Mn2WO5 in P21/c was studied in r2SCAN+U, where its ρ equals 5.91 g/cc and its energy relative to competing phases equals 22 meV atom⁻¹. Within r2SCAN+rVV10, TaC2O6 in P1 is found to have a formation energy per atom of -1.95 eV per atom. Within r2SCAN, Rh3V2O10 in P21/c is found to have a modulus of rigidity of 56 GPa and an E-modulus of 146 GPa. Bi6Sb4Se15 in P-3 (no spin) was studied in r2SCAN+rVV10, where its mean atomic volume equals 31.4 Å^3/atom. Within r2SCAN+rVV10, BaIn2Ge2As2 in P-3m1 is found to have an incompressibility of 55 GPa. Within r2SCAN+rVV10, AuSbO in Imma is found to have a ρ of 8.65 g/cc, an energy relative to competing phases of 297 meV atom⁻¹, a cohesive energy (E_coh) of 3.67 eV per atom and an electronic density of states at the Fermi level N(EF) of 0.17 per eV per atom. Sc2B in Cmcm was studied in r2SCAN, where its ρ equals 3.18 g/cc, its energy relative to competing phases equals 120 meV atom⁻¹, its cohesive energy (E_coh) equals 5.08 eV per atom and its electronic density of states at the Fermi level N(EF) equals 0.56 per eV per atom. Within r2SCAN, MnFe2Ge2 in Pmma is found to have a net magnetization of 0.00 Bohr magnetons per atom. Within r2SCAN+rVV10, Sc2VTe5 in Pc is found to have a net magnetization of 0.00 Bohr magnetons per atom. YSnVS5 in C2/m was studied in r2SCAN+rVV10, where its largest local moment equals 1.66 μ_B, its μ0M equals 0.00 T and its E(lowest non-FM order) − E(FM) equals -6 meV per magnetic atom. Within r2SCAN+rVV10, Ba6Si2OS in R-3 is found to have a formation energy per atom of -1.27 eV per atom. Hf2N2Te in Cmc21 was studied in evGW0 from r2SCAN, where its minimum vertical QP gap in eigenvalue-only self-consistent GW with fixed W (evGW0) equals 2.92 eV.